Calculated properties

Q: What does DFT-r2SCAN give for boron interstitial migration in rhombohedral lithium metatantalate (q=+3) (remark: this method missed its lab check)?
A: The activation energy for migration along [1 2 -1] is 1.21 eV.

Task: estimate the DFT-r2SCAN result for bromine interstitial migration in rutile germanium oxide (q=-1).
Answer: migration barrier in all three dimensions 1.07 eV

Q: What does RPA+ on r2SCAN's orbitals give for titanium interstitial migration in wurtzite beryllium monoxide (q=+2, unpaired electrons: 2) (remark: this method missed its lab check)?
A: The migration barrier in the (0 0 1) plane is 1.07 eV.

Task: estimate the DFT-r2SCAN result for calcium interstitial migration in zinc blende boron monoarsenide (q=+2).
Answer: migration barrier in all three dimensions 2.30 eV

Q: What does DFT-r2SCAN give for diffusion of lanthanum-site gallium via lanthanum vacancies in hexagonal lanthanum(III) oxide (q=-3)?
A: The migration barrier in the (0 0 1) plane is 1.49 eV, the highest solute-jump saddle-point energy E$_{sp}$ is 1.20 eV and the upper bound to the energy barrier for migration in three dimensions is 1.97 eV.

Task: estimate the DFT-r2SCAN result for Ru migration by the vacancy mechanism in W in Im-3m (bcc, on W's site, paired with a vacancy of W).
Answer: migration barrier in all three dimensions 1.86 eV, highest solute-jump saddle-point energy E$_{sp}$ 1.50 eV, diffusion activation energy 5.03 eV, single-vacancy formation energy 3.67 eV and binding energy of the solute-vacancy pair (positive when bound) 0.50 eV
As measured, W (α, Im-3m) has an activation energy of diffusion of 391.5 kJ/mol, or 4.058 eV (for Ru, 1573 to 2298 K, interdiffusion at 5 at.% Ru, from highest temperatures).

Q: What does RPA+ on HSE06's orbitals give for cobalt interstitial migration in diamond-cubic elemental silicon (q=0, unpaired electrons: 1)?
A: The migration energy for three-dimensional diffusion is 0.29 eV.

Q: What does CCSD(T) embedded in RPA+ give for nickel interstitial migration in monoclinic hafnium dioxide (q=0) (remark: this method missed its lab check)?
A: The migration barrier in the (1 0 0) plane is 1.92 eV.

Task: estimate the r2SCAN+rVV10 on a learned potential's paths result for V$_{\mathrm{Cl}}$ migration in NaGaCl$_{4}$ (sodium tetrachlorogallate) in P2$_{1}$2$_{1}$2$_{1}$ (ion charge: -1, path: the easiest).
Answer: E$_{m}$ 0.55 eV

Q: What does DFT-r2SCAN give for lithium interstitial migration in anatase titanium(IV) oxide (q=+1)?
A: The migration barrier in all three dimensions is 0.56 eV.

Task: estimate the DFT-r2SCAN result for vanadium interstitial migration in bixbyite indium sesquioxide (q=+5) (remark: this method missed its lab check).
Answer: migration energy for three-dimensional diffusion 1.62 eV

Task: estimate the DFT-HSE06 result for indium interstitial migration in zircon-type ZrSiO$_{4}$ (q=+3).
Answer: migration barrier E$_{m}$ in the [0 0 1] direction 0.42 eV

Q: What does DFT-HSE06 give for S migration by the interstitial mechanism in AlN in P63mc (wurtzite, charge -2) (remark: r2SCAN's barrier changed by +0.35 eV from the smaller supercell to the larger, so it may not be converged in the cell's size)?
A: The migration barrier in the (0 0 1) plane is 1.03 eV.

Q: What does DFT-r2SCAN give for copper interstitial migration in wurtzite gallium mononitride (q=+1) (remark: this method missed its lab check)?
A: The migration barrier in the (0 0 1) plane is 0.69 eV.

Q: What does DFT-r2SCAN give for Be migration by the interstitial mechanism in SiO2 (α-quartz, charge +2) (remark: this method missed its lab check)?
A: The activation energy for migration along [0 0 1] is 0.49 eV.

Q: What does DFT-HSE06 give for platinum interstitial migration in hexagonal boron nitride (q=0)?
A: The migration barrier in the (0 0 1) plane is 0.25 eV.